According to r²SCAN, interstitial In in a-SiOₓ with stoichiometry parameter x = 1.5 (q = 0, average of the lowest-energy sites of the cells) (remark: this method missed its lab check; the glass is a bond-switching model) has a shortest In–X distance (X = any atom) of 2.75 Å. At the r²SCAN level, In substituting for Si at the C-core basal-plane 30° Shockley partial in carborundum (SiC) (P63mc) (4H polytype, Burgers vector 1/3⟨1-100⟩, line along ⟨11-20⟩, glide plane (0001), core structure: glide set, with its core atoms paired along the line, one defect per 12.3 Å of line) shows a d_min(In–X) in bulk, X = any neighboring atom, charge state -1 of 2.12 Å and a Löwdin atomic charge on In in the bulk (q = -1) of 0.66 e. At the r²SCAN level, In_Al at an (a+c)-type threading mixed dislocation in aluminium nitride (AlN) (P63mc) (b = 1/3⟨11-23⟩, line direction [0001], slip plane (1-100), lowest-energy core found, one defect every 10.0 Å along the line) shows a d_min(In–X) in bulk, X = any neighboring atom, charge state 0 of 2.09 Å, a Löwdin atomic charge on In in the bulk (q = 0) of 0.98 e and a V_rel in bulk (charge state 0) of 8.9 Å³. At the r²SCAN level, a-SiO2 of ordinary density, built by bond switching, containing one interstitial In atom (q = +3, average of the lowest-energy sites of the cells) (remark: this method missed its lab check; the glass is a bond-switching model) shows a shortest In–X distance (X = any atom) of 2.13 Å.